compound  system  theory  remark  result
reaction SiH3N(CH3)2* → N(CH3)2* + SiH3* on Ni-terminated δ-Ni2Si(100) (axes b < a < c) precovered with 2.9 CH2CHCH2 per nm²  1.05 nm² cell  optB88-vdW//rev-vdW-DF2  the same calculation in rev-vdW-DF2 missed its lab check on clean surfaces' barriers; the layer rearranges into a higher form than its reference, and a lower one may exist; it may split as it lands; the barrier may be too high, as the path starts above the reactants' lowest state  activation energy from the adsorbed reactant 1.03 eV
the reaction SiIOCH(CH3)2* → SiOCH(CH3)2* + I* on Si/Ti-terminated Ti5Si3(0001)  -  RPBE//rev-vdW-DF2  the program warned about an electronic state  activation energy from the adsorbed reactant 0.71 eV
the reaction SiCl2OCH(CH3)2* → CH3CH(CH3)O* + SiCl2* on Si/Ti-terminated C54-TiSi2(131) (axes a < b < c)  -  r²SCAN+rVV10//rev-vdW-DF2  the same calculation in rev-vdW-DF2 missed its lab check; the saddle has no imaginary mode on a rigid slab; the barrier may be too low, as DFT didn't follow the whole path  activation energy from the adsorbed reactant 0.67 eV
reaction Ru(C2H5)Cp(CO)2* → Ru(C2H5)Cp(CO)* + CO* on Ru(0001) precovered with 7.5 NH per nm²  1.59 nm² cell  optB88-vdW//rev-vdW-DF2  the same calculation in rev-vdW-DF2 missed its lab check on clean surfaces' barriers; the layer has a lower arrangement that the search missed  activation energy from the adsorbed reactant 0.21 eV; transition-state energy referenced to the vapor-phase reactant -1.69 eV; change in apparent activation energy relative to the clean surface, both measured from the gas phase 0.90 eV
*CHC → *C2 + *H over Rh(100)  -  rev-vdW-DF2  this method missed its lab check  activation energy from the adsorbed reactant 1.50 eV
reaction SiCl$_2$F* → SiClF* + Cl* on Si-terminated ZrSi$_2$(021) (axes c < a < b)  -  rev-vdW-DF2  this method missed its lab check; the saddle has no imaginary mode on a rigid slab; the barrier may be too low, as DFT didn't follow the whole path  activation energy from the adsorbed reactant 0.37 eV
the reaction TiCpCl3* → TiCpCl2* + Cl* on Al-terminated γ-TiAl(110) precovered with 7.3 CH3 per nm²  1.37 nm² cell  r²SCAN+rVV10//rev-vdW-DF2  the same calculation in rev-vdW-DF2 missed its lab check on clean surfaces' barriers; the surface itself rearranges; the energy of spin polarization is rev-vdW-DF2's; the layer rearranges into a lower form than its reference; counts from the reactant's rearranged layer; the slab's lower magnetic state isn't used  activation energy from the adsorbed reactant 1.20 eV
SiH$_3$N(CH$_3$)$_2$* → N(CH$_3$)$_2$* + SiH$_3$* on MnP-type RhSi(011) (axes b < a < c), Si termination, 12.6 Si per nm² precoverage  1.58 nm² cell  optB88-vdW//rev-vdW-DF2  the same calculation in rev-vdW-DF2 missed its lab check on clean surfaces' barriers; the surface itself rearranges; the search may have missed a lower arrangement of the layer; DFT didn't follow the whole path  activation energy from the adsorbed reactant 0.38 eV; E$_{TS}$ − E(separately adsorbed products) 0.93 eV; transition-state energy referenced to the vapor-phase reactant -0.48 eV